## V_P near the Al2O3/InP(001) interface with In termination, 1.9 Å into the InP from interface 2, the lower cation-terminated (001) face of InP against Al2O3, at a site bonded to 4 In
r2SCAN results
remark: one site in one model; one charge is only metastable; the same calculation in HSE06 missed its lab check
transition level above valence band of InP (-1/-2): 1.44 eV
transition level above valence band of InP (-2/-3): 1.47 eV